{"formula": "Au", "sg": "Fm-3m", "case": "free-standing 1.19 nm thick (111) film, 5 atomic layers, with 6.8 O atoms/nm² adsorbed in an ordered layer on the top face", "xc": "r²SCAN", "remark": "not checked against measurements; partly reconstructed from the ideal cut; the adsorbed layer is unstable against desorbing as molecules", "oxygen adsorption energy ΔE_ads per adatom (referenced to ½ O2, negative if favorable, without zero-point correction) [eV]": 0.21}